When Al6AsP5 (R3, rhombohedral) is calculated with WC, the median photon energy hν for optical transitions is 4.573 eV.
When Ca incorporated on the Ga sublattice in Ga2S2Te (I4_1md, tetragonal) (dopant: Ca, 6.25%) is calculated with DFT (PBEsol) (remark: doubtful: the moment doesn't fit the electron count, so bands are partly filled on this k-mesh), the total magnetization of the cell is 0.750 Bohr magnetons and the maximum local spin moment is 0.180 Bohr magnetons.
We ran MS2 on an ultrathin sheet of AsSeCl (P2_1/m, monoclinic) (2-layer stack) and found that its ionization potential (IP) is 6.07 eV.
We ran r2SCAN meta-GGA on Y2Pd2Al (P4/mbm, tetragonal) and found that its unit-cell parameter a is 7.482 Å, its lattice constant c is 3.773 Å, its mass density is 6.567 g/cc, its average nearest-neighbor distance is 2.808 Å and its min. internuclear distance is 2.778 Å.
We ran HSE06 hybrid DFT on the (10-10) surface of AgCuAl3 (P-3m1) (11.0 Å film) and found that its computed band gap is 0.00 eV.
We ran r2SCAN meta-GGA on the (110) facet of MnPt4Ni5 (P4/m, tetragonal) (8.4 Å thin film) and found that its net magnetization is 1.01 Bohr magnetons per atom.
In experiments on Cu2HgSnSe4 (I-42m), the band gap is 0.17 eV (tetragonal). We ran HISS on stannite Cu2HgSnSe4 and found that its computed largest E_g near the Fermi energy is 0.817 eV and its computed ε(lowest unoccupied) − ε(highest occupied) is 0.817 eV.
We ran HSE06 hybrid DFT on Ce2Pd2Cd (P4/mbm) (remark: doubtful: it includes the strain energy of another functional's geometry) and found that its formation energy is -1.10 eV/atom.
We ran DFT (PBEsol) on Lu incorporated on the Sc sublattice in ScZr3Co8 (R3m, rhombohedral) (on 1 of 4 sublattice sites) and found that its substitutional energy is 0.35 eV.
We ran r2SCAN meta-GGA on Mo substituting for Al (next to 8 Al and 4 Ti) in TiAl2 (I41/amd) (1 in 16) and found that its unit-cell parameter a is 3.962 Å, its lattice constant c is 24.05 Å, its average distance from the dopant site to its 12 nearest neighbors is 2.780 Å and its atomic volume change ΔΩ/Ω_0 is 0.159 %.
When a (100) slab of BaPdGe3 (thickness ≈ 9 Å, Rh substituted for the outermost Pd) is calculated with HSE06 hybrid DFT, the computed band gap is 0.00 eV.
We ran DFT (PBEsol) on Ag incorporated on the Rh sublattice (5-fold site) in La2MnRh3Sb4 (C222, orthorhombic) (on 1 of 9 sublattice sites) and found that its substitutional energy is 1.26 eV.
We ran PET-OMAD-S (machine-learned potential) on the (11-20) surface of GeSi5C2 (P3m1) (8.4 Å film) and found that its surface energy σ is 0.68 J m⁻².
When Sb incorporated on the S sublattice (site 3 of 4) in ordered PtSSe0.75Te0.25 (Pm, monoclinic) (on 1 of 8 sublattice sites) is calculated with HSEsol, the electronic DOS in a window of about ±0.4 eV centered on the Fermi energy is 0.150 states/eV per atom.
We ran DFT-LDA on the (110) surface of Cs2Hg3Ge2S8 (P-1) (8.0 Å film) and found that its E_vac − E_CBM is 3.77 eV.
We ran HSE06 hybrid DFT on Hf6NiPd5Ga6 (P-6, hexagonal) (dopants close together) and found that its electronic DOS in a window of about ±0.4 eV centered on the Fermi energy is 0.256 states/eV per atom.
When the (001) facet of NbCuTe2 (P2_1/m, monoclinic) (6.9 Å thin film) is calculated with HISS (remark: doubtful: it includes the strain energy of another functional's geometry), the surface energy σ is 0.45 J m⁻².
When an ultrathin sheet of TaPtSe5 (Cmcm, orthorhombic) (1 ML) is calculated with rev-vdW-DF2, the E_vac − E_F is 5.55 eV.
When Sn incorporated on the Ga sublattice in Ba3Ga2Ge2 (Immm, orthorhombic) (on 1 of 10 sublattice sites) is calculated with MACE-MPA-0 (machine-learned potential), the substitutional energy is -0.05 eV.
When Zn incorporated on the Ga sublattice in Ni3Ga2Al (P-3m1, trigonal) (on 1 of 12 sublattice sites) is calculated with r2SCAN meta-GGA, the unit-cell parameter a is 4.056 Å, the lattice constant c is 4.981 Å, the average distance from the dopant site to its 8 nearest neighbors is 2.517 Å and the atomic volume change ΔΩ/Ω_0 is -0.144 %.
We ran r2SCAN meta-GGA on Bi incorporated on the Sn sublattice in Hf3C2Sn (P6_3/mmc, hexagonal) (on 1 of 6 sublattice sites) and found that its electronic DOS in a window of about ±0.4 eV centered on the Fermi energy is 0.252 states/eV per atom.
We ran DFT (PBEsol) on a neutral vacancy on the O sublattice (next to 3 Al and 1 Mg) in ordered MgGa0.5Al1.5O4 (R3m, rhombohedral) (56-atom supercell, elemental reference states) and found that its E_f is 6.65 eV.
We ran PBEsol+DMFT on ordered WVS2.5Te1.5 (P3m1, trigonal) and found that its maximum dynamically screened moment of a d shell in the paramagnetic state is 0.618 Bohr magnetons and its largest instantaneous d-shell magnetic moment is 1.908 Bohr magnetons.
We ran DFT (PBEsol) on the (11-20) facet of Au3Ag2In (P-6m2, hexagonal) (8.9 Å thin film) and found that its E_vac − E_F is 4.53 eV.
We ran vdW-DF2 on NaMg2AlSe2S2 (Fmm2, orthorhombic) (remark: doubtful: it relaxed to a cell whose proportions differ from the given one's by over 8%) and found that its formation energy is -1.46 eV/atom.
When In3Ga2ScN6 (Pmm2, orthorhombic) is calculated with HSE06 hybrid DFT, the mass density is 6.124 g/cc, the average nearest-neighbor distance is 2.031 Å, the unit-cell parameter a is 3.390 Å, the unit-cell parameter b is 10.25 Å, the lattice constant c is 4.784 Å and the Ga–neighbour distance averaged over the 4 closest atoms is 1.980 Å.
When the (10-10) surface of BaAg2Al (R-3m) (7.9 Å film) is calculated with HSE06 hybrid DFT, the computed band gap is 0.00 eV.
When the (10-10) surface of Y2FeCo3 (P63/mmc) (8.8 Å film) is calculated with DFT (PBEsol), the average nearest-neighbor distance is 2.506 Å, the film thickness measured between the outermost atomic centers is 7.654 Å and the min. internuclear distance is 2.306 Å.
When the (100) surface of Ag2Sn (I4/mmm) (5.5 Å film) is calculated with DFT (PBEsol), the surface energy σ is 0.80 J m⁻².
When a neutral Sb vacancy in Ca2MnSbO6 (C2/m) (40-atom cell, from the pure elements) is calculated with r2SCAN+rVV10 (remark: not the ground state), the E_f is 5.81 eV.
We ran DFT (PBEsol) on Pb incorporated on the Tl sublattice (site 2 of 2) in NaTl3Cu4Te2O12 (C2/m, monoclinic) (on 1 of 6 sublattice sites) (remark: not the ground state) and found that its total magnetization of the cell is 7 Bohr magnetons and its maximum local spin moment is 0.542 Bohr magnetons.
When a (100) film of IrB (about 8 Å thick) is calculated with r2SCAN meta-GGA, the E_vac − E_F is 5.16 eV.